DFT results

monoclinic P21/c HfO2 with 3.12% Sr substitution on the cation sublattice and, on the O sublattice, 1.56% charge-compensating plus 1.56% uncompensated vacancies, no applied stress, one SQS realization with cell contents Hf31SrO62
functional: DFT (PBEsol)
remark: not checked against measurements
shortest edge of the pseudocubic cell: 5.099 Å
middle edge of the pseudocubic cell: 5.189 Å
longest edge of the pseudocubic cell: 5.269 Å